[PBE0] orthorhombic N2O3Ti3 (Cmcm, orthorhombic), cell parameters taken from Zr3N2O3: computed smallest direct gap = 4.016 eV
[WC] cubic AlFe4LiSe8 (F-43m, cubic), cell parameters taken from LiAlCo4Se8: density of states within about 0.4 eV of the Fermi level = 0.793 states/eV per atom, spin polarisation near the Fermi level = -66.79 %, largest spin moment on one atom = 1.029 μB
[DFT (PBEsol)] rhombohedral cobalt monogermanide (R-3m, rhombohedral), biaxial ε∥ = -0.5%, (11-20) plane: density of states within about 0.2 eV of the Fermi level = 0.819 states/eV per atom, mean Fermi velocity = 3.474 10⁵ m/s, spin polarisation near the Fermi level = -17.67 %, largest spin moment on one atom = 0.219 μB, energy relative to the unstrained cell = 0.618 meV/atom, mean in-plane stress, positive in tension = -1.359 GPa
[AM05] InAlPSb (P3m1) (remark: doubtful: the gap is so narrow that the bands may be crossed or inverted): computed smallest direct gap = 0.065 eV
[r²SCAN+rVV10] tetragonal GePbSe2 (P4mm, tetragonal): volume = 26 Å³/atom
[r2SCAN meta-GGA] trigonal C2NbTa (P3m1, trigonal), cell parameters taken from TaNbN2: density of states within about 0.4 eV of the Fermi level = 0.456 states/eV per atom
[r2SCAN meta-GGA] hexagonal Co6Ga6Mg (P6/mmm, hexagonal) (remark: doubtful): volume = 13 Å³/atom
[HSE06@PBE] tetragonal CdO2Sn (P4mm, tetragonal): computed band gap = 1.1 eV